Calculated properties

AlN(0001) with a 3:4 ratio of adsorbed F to top-layer Al, surface Al atom (bonded to 3 N; 2.1 Å below the adsorbate-free surface's top heavy atom) beside reacted InMe3 (split into C2H6In (on Al and F) and CH3 (on Al)), 1.00 nm⁻² coverage by r2SCAN+rVV10 (remark: the slab has an unscreened polarization field; other products may be lower) → minimum bond distance r_min(Al–N) 1.82 Å, largest bond length d(Al–N) 1.83 Å
hydroxylated α-Al2O3(0001) surface with 15.3 bridging OH groups per nm², Al atom (bonded to 3 N, and to O of the surface) of intact adsorbed Al(NMe2)3, 0.73 nm⁻² coverage by r2SCAN+rVV10 → minimum bond distance r_min(Al–N) 1.84 Å, largest bond length d(Al–N) 1.87 Å, distance from adsorbate Al to the bonded surface O atom 1.89 Å, height above the topmost non-hydrogen atom of the adsorbate-free surface 2.1 Å